When Ba2InO3Cl (P4/nmm) is calculated with r2SCAN, the formation enthalpy is -2.6 eV/atom. When orthorhombic Pb₂SeTe (Pmm2) (under uniaxial strain of +1.6% in the [010] direction) is calculated with PBEsol, the strain energy per atom is 2.856 meV/atom and the tension-positive uniaxial stress is 1.780 GPa. When Mo2WAl (Fm-3m) (on the lattice of Ti2WAl) is calculated with r²SCAN-L, the electronic density of states near the Fermi level (within about 0.2 eV) is 0.899 states/eV per atom and the mean Fermi speed is 4.050 10⁵ m/s. When cubic ScCo₃C (Pm3̄m) is calculated with PBEsol, the formation enthalpy is -0.4 eV/atom.